First-principles data

1T-vanadium disulfide in P3̄m1, no. 164
functional: PBEsol+SOC
density of states N(E) averaged over approximately EF ± 0.4 eV: 0.642 states/eV per atom
largest local magnetic moment (spin contribution): 0.493 μ_B
maximum absolute site-resolved orbital moment m_orb: 0.007 μ_B

Li₂MgS₄Zr in P2/m, no. 10
functional: r2SCAN
me*: 0.51 m₀

CaO₆Ru₂ (112̄0) surface in P3̄1m, no. 162, 10.4 Å slab
functional: HSE06
theoretical smallest valence-to-conduction band gap at the same k-point: 0.531 eV

CoMo₂Ni₂Si₄ (101̄0) surface in P3̄m1, no. 164, 9.8 Å slab
functional: r2SCAN
specific surface energy: 1.65 J/m^2

Ca2MnPd9 in P4/mmm, neutral Ca vacancy, 24-atom cell
functional: PBEsol+DMFT
largest long-lived d-shell local moment in the paramagnetic state: 4.133 μ_B
largest instantaneous d-shell moment m_inst: 4.205 μ_B

B₂IrNi₃ (100) surface in C2/m, no. 12, 11.3 Å slab
functional: HSE06
remark: doubtful: it includes the strain energy of another functional's geometry
specific surface energy: 2.00 J/m^2

calcium tungstate in C2/c, no. 15, Zn dopant on a W site, substitution level 1/4
functional: r2SCAN+rVV10
remark: doubtful
theoretical largest gap near EF: 2.744 eV

AsTe₂Tl in R3̄m, no. 166
functional: SOGGA
theoretical bandgap: 0.00 eV
observed: AsTe2Tl (amorphous): optical gap 0.62 eV (300 K)

C₂CoSc, (100) slab, thickness ≈ 12 Å
functional: HISS
work function: 3.65 eV

Br₆Cs₂HgPt in I4/mmm, no. 139
functional: HSE06
theoretical smallest valence-to-conduction band gap at the same k-point: 2.051 eV

Ag₃AuZn₈Zr₄ in Imm2, no. 44
functional: r2SCAN
theoretical bandgap: 0.00 eV

Ni3Bi2Se2 in I213, neutral Ni vacancy, 28-atom cell, from the pure elements
functional: LDA
remark: doubtful: it includes the strain energy of another functional's geometry
defect formation energy: 0.56 eV

AsMgPSi in I2₁2₁2₁, no. 24
functional: LDA
me*: 0.34 m₀

ditantalum silicide in I4/mcm, no. 140
functional: HSE06
density of states N(E) averaged over approximately EF ± 0.4 eV: 0.415 states/eV per atom

Rh₄Sr₃Zn₂, (001) slab, thickness ≈ 8 Å, indices referred to the ordered cell
functional: LDA
work function: 3.15 eV

Ga₈In₂P₅Sb₅ in Cm, no. 8, neutral P antisite on the In site (next to 2 P and 2 Sb), 40-atom supercell, elemental reference states
functional: HSE06
defect formation energy: 2.11 eV

AuNbRu (100) surface in Cmcm, no. 63, 9.2 Å slab
functional: r2SCAN
nearest-neighbor distance averaged over all atoms: 2.616 Å
separation of the film's two opposite outermost atomic planes: 7.889 Å
closest atom–atom distance: 2.488 Å

Hf3TiS2Se6 in C2, sheet, 1 layer
functional: PET-OMAD-S+D3(BJ) (machine-learned potential)
E_form: -1.18 eV per atom

Ba2Mg2Ga in C2/c, (001) surface, 11.2 Å film
functional: r2SCAN
nearest-neighbor distance averaged over all atoms: 3.028 Å
separation of the film's two opposite outermost atomic planes: 10.12 Å
closest atom–atom distance: 2.661 Å

GeMoZr (010) surface in Pnma, no. 62, 7.1 Å slab
functional: r2SCAN
work function: 3.87 eV

Br₄Cs₃F₄Rb in Amm2, no. 38
functional: LDA
theoretical bandgap: 2.37 eV

CuLa₂Sn₆ in Amm2, no. 38
functional: HSE06
theoretical bandgap: 0.00 eV

Ru5Si3 in Pbam, Bi substituting for Ru (next to 8 Ru and 6 Si), 1 in 20
functional: SCAN
density of states N(E) averaged over approximately EF ± 0.4 eV: 0.552 states/eV per atom

N₅Ti₃Zr₂ in Immm, no. 71, neutral interstitial B atom, 50-atom supercell, elemental reference states
functional: PET-OMat-S (machine-learned potential)
defect formation energy: 3.87 eV